Formula & System & Functional & Remark & Segregation energy from a substitutional site in bulk Cu (negative if bound) (most stable site) [eV] \\
\hline
Ag segregated at the Σ3 (111)[1-10] symmetric tilt grain boundary in fcc Cu & one impurity atom per 0.66 nm² & RPBE & the same calculation in r2SCAN missed its lab check & 0.00 \\